{"formula": "dication [MoO(OH)(H2O)4]²⁺ in water", "case": "distorted octahedral, doublet", "xc": "ωB97M-V/SMD//B3LYP-D4 with no outer waters", "molybdenum–oxo Wiberg bond order (WBO)": 2.04, "Mo–OH Wiberg bond index": 0.90, "lowest Mo–OH2 Wiberg bond index": 0.23, "maximum Mo–OH₂ Wiberg bond index": 0.40}